| formula | symmetry | case | theory | remark | total spin magnetic moment of the cell [μ_B] | maximum local spin moment [μ_B] |
|---|---|---|---|---|---|---|
| Ba$_{2}$ThAg$_{2}$Se$_{5}$ | C2/m | La$_\text{Ba}$, substituted fraction x = 1/6 | PBEsol | doubtful | 0.250 | 0.031 |